Computed values

Ta₃C [R-3m]; r²SCAN; Vzz at the C nucleus: -0.07 ×10²¹ V/m²; C quadrupolar asymmetry parameter ηQ: 0.00
FeLiGe₂O₆ [C2/c]; HSE; calculated band-gap energy: 4.2 eV
PuK₂Br₂Cl₄ [C2/m]; r²SCAN+U; abs(m_spin) on Pu (SOC): 3.70 μB; total spin magnetization with SOC: 3.86 μB per formula unit
rhombohedral erbium oxyfluoride; r²SCAN; splitting of the top two valence bands: 0.38 eV
NiFeYSi₂ [I-4m2]; r²SCAN; Vzz at the Y nucleus: -2.92 ×10²¹ V/m²; Y quadrupolar asymmetry parameter ηQ: 0.06; Vzz at the Fe nucleus: 1.56 ×10²¹ V/m²; Fe quadrupolar asymmetry parameter ηQ: 0.44; Vzz at the Ni nucleus: -0.30 ×10²¹ V/m²; Ni quadrupolar asymmetry parameter ηQ: 0.65
Sn₂In₃RhY₃ [P-62m]; r²SCAN; lightness (L*): 77; color coordinate a*: -4; color parameter b*: 1; C*: 4
Sc2CoGa8 [P4/mmm]; r²SCAN; abs(CQ) for Co: 5.53 MHz; Co NQR frequency ν_NQR (highest line): 1.19 MHz
Pt₄Mo [I4/m]; r²SCAN; smallest platinum–platinum separation d_min: 2.74 Å; first-neighbor distance r(Mo–Pt): 2.76 Å